Calculated properties

ZrReSe₄ (space group No. 2), neutral zirconium on the rhenium site, supercell size: 36 atoms, reference: pure elements / optB88-vdW (remark: doubtful: it includes the strain energy of another functional's geometry) / ΔE_f -3.17 eV
Rh₄Ni (space group No. 87) / HSE06 / calculated VBM–CBM gap 0.00 eV
Sc5BiSe4 (space group Immm), (100) surface, 7.8 Å film / r2SCAN+SOC / work function 3.40 eV
Y₃Pt₂Zn₉ (space group No. 12), neutral platinum on the zinc site (5-fold site), supercell size: 28 atoms, reference: pure elements / r2SCAN+SOC (remark: doubtful: it includes the strain energy of another functional's geometry) / ΔE_f -1.09 eV